Computed values

1. Ti₃AlO [Cmcm], (110) surface, film thickness 5.8 Å: HSEsol work function 3.59 eV
2. Hf₂Ti₂CrN₄ [Cm]: r2SCAN density 9.146 g/cm³, mean distance to the nearest neighbour 2.079 Å, lattice constant a 9.607 Å, lattice constant b 4.407 Å, lattice constant c 6.785 Å, β of the conventional cell 134.9 °
3. Tl₂ReCl₂Br₄ [C2/m], (110) surface, film thickness 11.5 Å: r²SCAN+rVV10 (remark: not the ground state) surface energy 0.17 J/m2
4. HfAu₅ [Cmmm], (010) surface, film thickness 18.1 Å: PBEsol work function 5.08 eV
5. BaSe₂S [P4̄2₁m], Ba-site Ca, on 1 of 8 sublattice sites: evGW0@r²SCAN computed widest gap near the Fermi level 2.559 eV, computed gap between filled and empty levels 2.559 eV
6. MgSc₃Ru₂ [P4/mmm]: r2SCAN energy of formation -0.51 eV/atom
7. chalcopyrite cadmium silicon arsenide [I4̄2d], Cd-site Ir, on 1 of 10 sublattice sites: HSE06 computed widest gap near the Fermi level 0.695 eV, computed gap between filled and empty levels 0.000 eV; vs experiment: undoped CdSiAs2 (chalcopyrite, I-42d): band gap = 1.6 eV (298 K)
8. α-SnO [P4/nmm], Tl substituting for Sn, 1 in 16: HSE06 density of states within about 0.4 eV of the Fermi level 0.067 states/eV per atom
9. cation-ordered rock salt lithium orthoniobate, O-site As (next to 5 Li and 1 Nb), on 1 of 16 sublattice sites: r²SCAN+D3(BJ)-ATM net spin moment of the cell 1 μB, largest spin moment on one atom 0.431 μB
10. Hf₂RuRh [Fm3̄m], Rh-site Ag, on 1 of 8 sublattice sites: r2SCAN density of states within about 0.4 eV of the Fermi level 0.663 states/eV per atom
11. NiPdAuZn [Pmmm]: HISS (remark: doubtful: the cell isn't fully relaxed) bulk modulus 143 GPa
12. Ca4MgCdP2As2 [Cm]: r2SCAN hole mass (harmonic mean over directions) 0.615 m_e, shear modulus (Hill average) 33.29 GPa, Young's modulus (Hill average) 82.12 GPa, energy of mixing from Ca2MgPAs and Ca2CdPAs in the Cmc21 structure 0.265 meV/atom, Poisson's ratio (Hill average) 0.233, longitudinal speed of sound in a polycrystal 5.287 km/s
13. Sc₂Pt₄AlGe [Amm2], (010) surface, film thickness 3.5 Å: HSE06 work function 3.16 eV
14. Sc₃Ru₂Ir [P4/mmm], (110) surface, film thickness 9.0 Å: r2SCAN density of states within about 0.2 eV of the Fermi level 0.726 states/eV per atom
15. Pd₂Ga₂Al, (101̄0)-oriented film, with a thickness of about 11 Å, orientation given in the ordered crystal's own axes: TM work function 4.63 eV
16. TaRuRhGe, (100) film, about 8 Å thick, with Pt for the outermost Rh: rev-vdW-DF2 work function 4.96 eV